Simulation summary

near-interface Sn_Zn in an a-Al2O3/a-InGaZn4O7 stack, d = 1.4 Å from interface 2 into a-InGaZn4O7, local coordination 4 × O by TASK (remark: one site in one model; the glass itself may hold the carrier; includes a wider rearrangement of the stack; not converged with the cell's size; the same calculation in HSE06 missed its lab check) => transition level above valence band of amorphous InGaZn4O7 (+2/0) 1.56 eV